Computed values

At the r2SCAN on a learned potential's geometries level, an additional B atom in a-Ta36Si14N50 (mean across supercells) (remark: a learned potential made the glass) shows an average hop distance along the lowest-barrier percolating path of 1.1 Å.